orthorhombic PdAu (#51), (100) facet, film 7.0 angstroms in thickness
functional: optB88-vdW
work function: 5.70 eV

Mg2Pd4AuBi (R-3m), (11-20) surface, 11.3 Å film
functional: PBEsol
work function: 4.35 eV

monoclinic Sc5TiAs6 (#12), (010) facet, film 5.7 angstroms in thickness
functional: PBEsol
work function: 3.92 eV

monoclinic Y4CuIn (#11), (010) facet, film 13.9 angstroms in thickness
functional: r2SCAN+SOC
work function: 2.68 eV